{"compound": "alpha-CaB2H8", "space_group": "Fddd", "system": "neutral missing B atom, 44-atom cell", "method": "DFT (r2SCAN)", "computed maximum bandgap in the neighbourhood of the Fermi energy [eV]": 4.487, "computed E_LUMO − E_HOMO [eV]": 0.683}
{"compound": "Ag3AsS4", "space_group": "Pmn21", "method": "evGW0@r2SCAN", "computed maximum bandgap in the neighbourhood of the Fermi energy [eV]": 1.395, "computed E_LUMO − E_HOMO [eV]": 1.395}